DFT results

1. MoN (molybdenum mononitride) (space group P6₃/mmc, no. 194), (101̄0)-oriented surface, 4.9 Å thick film: PBEsol E_vac − EF 4.57 eV; vs experimental value: MoN (phase not stated): work function = 5.33 eV (capacitor top electrode material)
2. Pt2Si (space group I4/mmm), (101) surface, 16.4 Å film: PBEsol E_vac − EF 5.00 eV; vs experimental value: Pt2Si (I4/mmm): work function = 5.6 eV
3. ZrTiN₂ (space group P4/mmm, no. 123), (110)-oriented surface, 6.7 Å thick film: PBEsol E_vac − EF 2.45 eV
4. AuCu₄ (space group R3̄m, no. 166), (101̄1)-oriented surface, 9.2 Å thick film: vdW-DF-C09 E_vac − EF 4.72 eV
5. HfSi (hafnium monosilicide), (100)-oriented slab, approx. thickness 14 Å, Zr instead of the outermost Hf: r2SCAN E_vac − EF 2.49 eV
6. TiSe (space group Pnma), (001) surface, 12.3 Å film: LDA E_vac − EF 4.18 eV
7. Ti₂NO (space group R3̄m, no. 166), (112̄0)-oriented surface, 6.0 Å thick film: PBE E_vac − EF 2.94 eV
8. rock salt gadolinium monosulfide, (110)-oriented surface, 9.8 Å thick film: r2SCAN (remark: not the ground state) E_vac − EF 3.09 eV
9. LaTe₂ (lanthanum ditelluride) (space group Pma2, no. 28), (100)-oriented surface, 15.8 Å thick film: BLYP E_vac − EF 4.12 eV
10. IrAl, (110)-oriented slab, approx. thickness 11 Å, W instead of the outermost Al: PBE E_vac − EF 4.89 eV
11. MnGa₂S₄ (manganese thiogallate), Cu replacing Mn (Cu_Mn) in a sheet, site fraction 1/4: LDA (remark: doubtful) E_vac − EF 5.95 eV
12. HfTaTe4 (space group P2/m), sheet, 2 layers: PBE+rVV10L E_vac − EF 4.51 eV